Calculated properties

We ran WC on a (001)-oriented surface of AuPtCa4 (C2/c) (film 8.2 angstroms in thickness) and found that its work function Φ is 2.07 eV. When neutral antisite titanium on the indium sublattice (Ti_In) in InIr2Ti2 (P4/mbm) (cell size N_atoms = 30) is calculated with optB88-vdW, the density of states within about 0.4 eV of the Fermi energy is 0.693 states/eV per atom. We ran r²SCAN on the (110) surface of Mg3AgCu2 (P4/mmm) (6.6 Å film) and found that its calculated band gap is 0.00 eV. We ran r²SCAN on RuCo4Si5 (P4/mmm) and found that its density of states within about 0.4 eV of the Fermi energy is 0.591 states/eV per atom. When a (100)-oriented surface of AlHg2AgS4 (I-42m) (film 5.8 angstroms in thickness) is calculated with PBEsol, the calculated smallest direct gap is 2.157 eV. We ran r²SCAN+rVV10 on a neutral vacancy on the chlorine sublattice (V_Cl) in PtCs2Cl4 (P4/mmm) (28-atom host supercell, chemical potentials taken from the elemental phases) and found that its ΔE_f is 3.18 eV. We ran PBEsol on nickel substituting for germanium (Ni_Ge) in A15 Cr3Ge (substitution level 1/8) and found that its density of states within about 0.4 eV of the Fermi energy is 0.752 states/eV per atom. We ran SevenNet-l3i5 (machine-learned potential) on a (11-20)-oriented surface of PdIr2Fe (R-3m) (film 5.4 angstroms in thickness) and found that its surface energy is 1.94 J/m2. When Bi2Li3Na2Cs (P3m1) is calculated with PBEsol+SOC (remark: doubtful: it includes the strain energy of another functional's geometry), the formation enthalpy is -0.39 eV atom⁻¹. When GaInAg2GeO6 (C2) is calculated with PBEsol, the volume is 13.6 Å³ per atom. We ran LDA on aluminum substituting for selenium (Al_Se) in β-InSe (substitution level 1/16) (remark: doubtful: it includes the strain energy of another functional's geometry) and found that its energy of substitution is 3.10 eV. When NiZn2MgO4 (Cmmm) is calculated with HSE06, the transverse elastic wave velocity in the polycrystal is 3.995 km/s and the θ_D from elastic constants is 626.0 K.